La(Hf) substitutional point defect at the 180° domain wall with (010) wall plane in FE orthorhombic Pca2_1 HfO₂, tetragonal pattern kept, polar layers in register, +1% biaxial strain across the polar axis, charge -1, defect at (0, 0, 0) of the non-polar parent cell, one defect per 53 Å² of wall, wall moving with O staying in its cation tetrahedron / HSE06 on r2SCAN+rVV10 geometries (remark: not checked against measurements) / barrier for the same area of wall without the defect 0.318 eV
Ta in place of Hf paired with N in place of O at the 180° domain wall on (100) in polar orthorhombic (Pca21) HfO2, with the tetragonal pattern reversed and the polar layers in register, charge 0, defect at (0, 0, 0) and (0.25, -0.25, 0.25) of the non-polar parent's cell, 3-fold O site, one defect per 51 Å² of wall, wall moving with oxygen crossing the cation plane / r2SCAN+rVV10 (remark: not checked against measurements) / barrier for the same area of wall without the defect 0.097 eV
a proton bound to O at the 180° domain wall on (110) in tetragonal PbTiO3, with a and b clamped to SrTiO3, charge +1, defect at (0.5, 0.5, 0) of the non-polar parent's cell, one defect per 91 Å² of wall / PBEsol on r2SCAN+rVV10 geometries (remark: not checked against measurements) / barrier for the same area of wall without the defect 0.330 eV